{"compound": "orthorhombic SSeTh", "space_group": "Pnma", "method": "r2SCAN+rVV10", "modulus of rigidity [GPa]": 44, "Young's modulus of elasticity [GPa]": 116}
{"compound": "tetragonal Ba2CuO4Sc", "space_group": "P4/mmm", "method": "r²SCAN", "modulus of rigidity [GPa]": 39, "Young's modulus of elasticity [GPa]": 103}